Simulation summary

crystal & space group & system & functional & remark & result \\
\hline
InGaZnO₄ in a low-density amorphous state at 4.75 g/cm³ & - & O atom (neighbours Ga at 1.84 Å (which has 3 O), In at 2.14 Å (5 O), In at 2.17 Å (5 O); 2.83 Å from the defect) at interstitial H (charge -1; as H on metal; nearest metals Ga at 1.6 Å, Zn at 2.1 Å, Ga at 3.2 Å, Zn at 3.4 Å and In at 3.7 Å) & HSE06 ΔSCF on r2SCAN geometries & not checked against measurements; a learned potential made the glass; usually not the lowest form at this charge; without the cell's charged background, about 0.2 eV higher per unit of positive charge & core-level O 1s binding-energy shift (relative to its element's mean in the defect-free film) -0.91 eV \\
baddeleyite-type HfO₂ & - & Bi_Hf defect, charge +1, atom: O with 1 Bi at 2.14 Å and 3 Hf at 2.19 to 2.28 Å, 2.1 Å from the defect & HSE06 ΔSCF on r2SCAN geometries & such values missed their lab check & core-level O 1s binding-energy shift (relative to the same site in the perfect crystal) 0.48 eV; core-level O 1s binding-energy shift (relative to the mean over O's sites in the perfect crystal) 0.74 eV \\
bare Co(0001) & - & O atom (in Cl3MoO; bonded to Mo, and to 3 Co of the surface) of the adsorbed product of the step MoOCl4 → MoOCl3* + Cl*, coverage 1.19 per nm² & PBEsol ΔSCF on r2SCAN+rVV10 geometries & not checked against measurements; the product may have lower forms & core-level O 1s binding-energy shift (relative to O bonded to Mo in gaseous MoOCl4, after adding the adsorbate-free surface's work function) -3.39 eV \\
amorphous oxide with a metal composition of In:Ga:Zn = 4:1:1 & - & O atom (neighbours Zn at 1.93 Å (which has 4 O), In at 2.07 Å (5 O), In at 2.16 Å (5 O); 2.56 Å from the defect) at interstitial H (charge -1; as H on metal; nearest metals In at 1.9 Å, Zn at 2.0 Å, In at 2.0 Å, Ga at 3.2 Å and In at 3.5 Å) & LAK ΔSCF on r2SCAN geometries & not checked against measurements; a learned potential made the glass; usually not the lowest form at this charge; without the cell's charged background, about 0.2 eV higher per unit of positive charge & core-level O 1s binding-energy shift (relative to its element's mean in the defect-free film) -0.85 eV \\
amorphous SiO2 with 4.1 F per nm² & - & O atom (in C2H4O; bonded to C, and to Si of the surface) of reacted MeCHO (inserted into a surface Si-O bond), coverage 0.69 per nm² & r2SCAN ΔSCF on r2SCAN+rVV10 geometries & not checked against measurements; one small patch, and a learned potential made the glass; the surface is metastable, as it has a lower form; other products may be lower & core-level O 1s binding-energy shift (relative to O bonded to C in gaseous MeCHO) 0.01 eV; initial-state part of the O 1s shift (relative to O bonded to C in gaseous MeCHO) 1.25 eV; final-state (screening) part of the O 1s shift (relative to O bonded to C in gaseous MeCHO) -1.24 eV \\
anatase TiO2 & I41/amd & Al on Ti's site next to interstitial H, charge 0, atom: O with 2 Ti at 1.90 to 1.91 Å and 1 Al at 1.91 Å, 1.9 Å from the defect & HSE06 ΔSCF on r2SCAN geometries & such values missed their lab check & core-level O 1s binding-energy shift (relative to the perfect crystal) -0.10 eV \\
Al₂O₃/SiO₂/Si(001) & - & O atom (bonded to 2 Si at 1.62 to 1.63 Å with an angle of 114°; 1.9 Å into the amorphous SiO2 from the SiO2/Al2O3 interface nearest the channel's upper face) in a stack & HSE06 ΔSCF & atoms' shifts narrowly missed their lab check; one small model of the interface & core-level O 1s binding-energy shift (relative to the mean line inside the amorphous SiO2 on the channel's upper face) 0.28 eV \\
amorphous oxide with a metal composition of In:Ga:Zn = 4:2:3 & - & O atom (of a hydroxyl; neighbours Zn at 2.10 Å (which has 4 O), In at 2.16 Å (6 O), In at 2.25 Å (6 O); H at 0.989 Å; 0.99 Å from the defect) at interstitial H (charge +1; as a hydroxyl; nearest metals Zn at 2.4 Å, Zn at 2.5 Å, Ga at 2.6 Å, In at 2.7 Å and In at 2.8 Å) & LAK ΔSCF on r2SCAN geometries & a learned potential made the glass; without the cell's charged background, about 0.2 eV higher per unit of positive charge & core-level O 1s binding-energy shift (relative to its element's mean in the defect-free film) 1.32 eV \\
amorphous gallium zinc oxide with an atomic Ga:Zn ratio of 5:1 & - & hydroxyl's O at interstitial H (charge -1; with two electrons trapped on metals) & HSE06 ΔSCF on r2SCAN geometries & a learned potential made the glass; without the cell's charged background, about 0.2 eV higher per unit of positive charge; some sites may ionize in a larger cell; some sites include a lasting rearrangement of the glass; most sites are probably less stable than at charge +1 & core-level O 1s binding-energy shift (relative to its element's mean in the defect-free film, mean over 8 sites) 0.96 eV; core-level O 1s binding-energy shift (relative to its element's mean in the defect-free film, lowest of 8 sites) -0.17 eV; core-level O 1s binding-energy shift (relative to its element's mean in the defect-free film, highest of 8 sites) 1.72 eV; core-level O 1s binding-energy shift (relative to its element's mean in the defect-free film, mean over the 4 sites where it's bonded to 2 Ga) 1.30 eV; core-level O 1s binding-energy shift (relative to its element's mean in the defect-free film, mean over the 3 sites where it's bonded to 1 Ga and 1 Zn) 0.26 eV \\
alpha-Al2O3 & R-3c & Tc on Al's site, charge -2, atom: O with 3 Al at 1.77 to 1.89 Å and 1 Tc at 2.15 Å, 2.1 Å from the defect & PBEsol ΔSCF on r2SCAN geometries & such values missed their lab check & core-level O 1s binding-energy shift (relative to the perfect crystal) -1.55 eV \\
amorphous In-Ga-Zn oxide (In:Ga:Zn = 1:2:1) & - & O atom (neighbours Ga at 1.83 Å (which has 4 O), Ga at 1.85 Å (4 O), Zn at 1.99 Å (4 O); 3.11 Å from the defect) at an O vacancy (charge +2; the missing O was bonded to 3 Ga; nearest metals Ga at 2.5 Å, Ga at 2.6 Å, Ga at 2.8 Å, Zn at 3.5 Å and Ga at 3.6 Å) & LAK ΔSCF on r2SCAN geometries & not checked against measurements; a learned potential made the glass; includes a lasting rearrangement of the glass; without the cell's charged background, about 0.2 eV higher per unit of positive charge & core-level O 1s binding-energy shift (relative to its element's mean in the defect-free film) 0.42 eV \\
(001)Si/SiO₂ structure (model no. 2) & - & O atom (bonded to 2 Si at 1.61 to 1.66 Å with an angle of 148°; 3.4 Å from the defect's centre; 1.3 Å into the amorphous SiO2 from the interface) at a Si dangling bond (backed by three Si, a model of the Pb1 centre) (charge -1; 0.9 Å into the Si from the interface) in a stack & r2SCAN ΔSCF on HSE06 geometries & atoms' shifts narrowly missed their lab check; one small model of the interface & core-level O 1s binding-energy shift (relative to the same atom without the defect) -0.72 eV \\
m-HfO₂(001) on a-SiO₂ & - & O atom (bonded to 1 H at 0.97 Å and 2 Hf at 2.19 Å; bonded to the added H; 0.7 Å into the monoclinic HfO2 from the interface) at an O vacancy with added 2 H (charge +4; 1.6 Å into the monoclinic HfO2 from the interface) in a stack & PBEsol ΔSCF on HSE06 geometries & atoms' shifts narrowly missed their lab check; one small model of the interface; the passivant doesn't stay bonded at the defect & core-level O 1s binding-energy shift (relative to the same atom without the defect) 3.34 eV; initial-state part of the O 1s shift (relative to the same atom without the defect) 2.60 eV; final-state (screening) part of the O 1s shift (relative to the same atom without the defect) 0.74 eV \\
amorphous oxide with a metal composition of In:Ga:Zn = 1:1:4 & - & O atom (of a hydroxyl; neighbours Zn at 1.99 Å (which has 4 O), Zn at 2.04 Å (5 O), Zn at 2.14 Å (5 O); H at 0.984 Å; 0.98 Å from the defect) at interstitial H (charge +1; as a hydroxyl; nearest metals Zn at 2.3 Å, Zn at 2.4 Å, Zn at 2.4 Å, Zn at 2.6 Å and Zn at 2.7 Å) & LAK ΔSCF on r2SCAN geometries & a learned potential made the glass; includes a lasting rearrangement of the glass; without the cell's charged background, about 0.2 eV higher per unit of positive charge & core-level O 1s binding-energy shift (relative to its element's mean in the defect-free film) 1.39 eV \\
amorphous oxide with a metal composition of In:Ga:Zn = 1:3:2 & - & O atom (of a hydroxyl; neighbours Ga at 1.84 Å (which has 4 O), In at 2.17 Å (6 O); H at 0.997 Å; 1.0 Å from the defect) at interstitial H (charge +1; as a hydroxyl; nearest metals Zn at 2.4 Å, Ga at 2.4 Å, In at 2.7 Å, Zn at 3.1 Å and In at 3.1 Å) & LAK ΔSCF on r2SCAN geometries & a learned potential made the glass; without the cell's charged background, about 0.2 eV higher per unit of positive charge & core-level O 1s binding-energy shift (relative to its element's mean in the defect-free film) 1.30 eV \\
amorphous Al2O3 on amorphous InGaZnO4 & - & O atom (bonded to 1 H at 0.99 Å, 1 Ga at 1.90 Å and 1 Zn at 1.99 Å; bonded to the added H; 2.2 Å into the amorphous InGaZnO4 from the interface) at a Ga vacancy with added 2 H (charge +1; 2.0 Å into the amorphous InGaZnO4 from the interface) in a stack & r2SCAN ΔSCF on HSE06 geometries & atoms' shifts narrowly missed their lab check; one small model of the interface; includes a wider rearrangement of the stack; a lower structure may be missing & core-level O 1s binding-energy shift (relative to the mean line inside the amorphous InGaZnO4 without the defect) 1.84 eV \\
Al₂O₃ on In₀.₅Ga₀.₅As(001) with cation termination & - & O atom (bonded to 3 Al at 1.77 to 1.92 Å; 5.5 Å from the defect's centre; 5.2 Å into the amorphous Al2O3 from the interface) at an O vacancy (charge 0; 5.8 Å into the amorphous Al2O3 from the interface) in a stack & r2SCAN ΔSCF on HSE06 geometries & atoms' shifts narrowly missed their lab check; one small model of the interface; the alloy is an ordered stand-in; not converged with the cell's size & core-level O 1s binding-energy shift (relative to the mean line inside the amorphous Al2O3 without the defect) 0.02 eV \\
amorphous gallium zinc oxide with an atomic Ga:Zn ratio of 1:5 & - & O atom (of a hydroxyl; neighbours Zn at 1.98 Å (which has 4 O), Zn at 2.04 Å (4 O); H at 0.968 Å; 0.97 Å from the defect) at an O vacancy holding two H (charge +2; as one H on metal and a hydroxyl; the missing O was bonded to 2 Ga and 1 Zn; nearest metals Ga at 1.4 Å, Zn at 1.9 Å, Ga at 2.3 Å, Zn at 3.6 Å and Zn at 3.6 Å) & LAK ΔSCF on r2SCAN geometries & a learned potential made the glass; includes a lasting rearrangement of the glass; without the cell's charged background, about 0.2 eV higher per unit of positive charge & core-level O 1s binding-energy shift (relative to its element's mean in the defect-free film) 1.24 eV \\